DFT results

Q: What does HSE06 ΔSCF on r²SCAN+rVV10 geometries give for an O atom (in C2H7NOSb; bonded to H and Sb; accepting an H bond from O) of the adsorbed product of the step O-Sb(NMe2)2* + H2O → O-Sb(NMe2)(OH)* + HNMe2 (earlier: Sb(NMe2)3 binds at O-H and loses NMe2 as HNMe2) on (101) surface of α-cristobalite SiO2 with a single-silanol density of 4.9 nm⁻² (adsorbed at an areal density of 0.61/nm²) (remark: its lab check passed, but had no case like this; the product may have lower forms; less sure, as electrons probably drifted into a level that the hole pulls down)?
A: The O 1s binding energy (referenced to the vacuum level of the adsorbate-free surface, calibrated to one measured line) is 538.12 eV and the O 1s relative binding energy (substrate line set to zero) is 0.17 eV.

Q: What does PBEsol ΔSCF on r²SCAN+rVV10 geometries give for an O atom (in C4FeO4; bonded to C; 3.8 Å above the adsorbate-free surface's top heavy atom; one of 2 alike) of the adsorbed product of the step Fe(CO)5 → Fe(CO)4* + CO on hydroxylated α-Al2O3 (0001) facet with bridge-bonded OH at a surface concentration of 15.3/nm² (adsorbed at an areal density of 0.73/nm²) (remark: its lab check passed, but had no case like this; the product may have lower forms; less sure, as electrons probably drifted into a level that the hole pulls down)?
A: The O 1s binding energy (referenced to the vacuum level of the adsorbate-free surface, calibrated to one measured line) is 537.49 eV and the O 1s relative binding energy (substrate line set to zero) is 3.15 eV.

Task: estimate the HSE06 ΔSCF on r²SCAN+rVV10 geometries result for a surface O atom (bonded to H and Ga; accepting an H bond from N, donating an H bond to O; level with the adsorbate-free surface's top heavy atom) beside reacted aniline (turned into C6H8N (with H from the slab, with no bond to the surface)) on GaN(0001), with OH on three in four of the top Ga atoms and H2O on the rest (coverage 0.95 per nm²) (remark: its lab check passed, but had no case like this; the slab has an unscreened polarization field; the surface is metastable, as it has a lower form; the slab's own field lowers the top's lines by roughly 0.2 eV against the substrate's; other products may be lower).
Answer: O 1s binding energy (referenced to the vacuum level of the adsorbate-free surface, calibrated to one measured line) 536.01 eV

Task: estimate the r²SCAN ΔSCF on r²SCAN+rVV10 geometries result for a surface O atom (bonded to Ti, and to Ti of the adsorbate; level with the adsorbate-free surface's top heavy atom) beside the adsorbed product of the step O-H* + TiF4 → O-TiF3* + HF on hydroxylated anatase TiO2(001), with 4.7 terminal OH per nm² (coverage 0.78 per nm²) (remark: its lab check passed, but had no case like this; the real surface's full reconstruction is left out; the product may have lower forms).
Answer: O 1s binding energy (referenced to the vacuum level of the adsorbate-free surface, calibrated to one measured line) 535.78 eV, O 1s relative binding energy (substrate line set to zero) 0.13 eV, O 1s initial-state shift vs. the substrate line -0.31 eV and ΔBE_final(O 1s) vs. substrate peak 0.44 eV